Simulation summary

formula  symmetry  method  result
HfZrN2  P4/mmm  isotropic Eliashberg theory in r²SCAN  Tc obtained from the isotropic Eliashberg equations with the r²SCAN functional 13.4 K
La2NiRhO6  P2_1/c  r2SCAN  shear modulus μ 62 GPa; Young's modulus E 165 GPa